Calculated properties

Q: What does ωB97M-V/SMD//B3LYP-D4 give for the second intermediate in the aqueous cleavage of the B-N bond of B(NH2)(OH)-NHB(NH2)2 (a cluster model of boron nitride) by OH⁻ (3 further explicit waters, etchant at 1 mol/L, associative path; at this point: adduct)?
A: The Wiberg index of the scissile B–N bond to the leaving group is 0.53, the IAO charge on the central B atom is 0.82 e and the charge of the departing N atom in the intrinsic atomic orbital basis is -0.73 e.

Q: What does ωB97M-V/SMD//B3LYP-D4 give for TS1 (B(OH)2-NHSiH3 + H3PO4, B–N cleavage, SiBN cluster model, aq.) (3 further explicit waters, etchant at 1 mol/L, associative path; at this point: B-O forms)?
A: The Wiberg index of the scissile B–N bond to the leaving group is 0.71, the IAO charge on the central B atom is 0.90 e, the charge of the departing N atom in the intrinsic atomic orbital basis is -0.84 e and the bond order (Wiberg) of the nascent B–O bond is 0.20.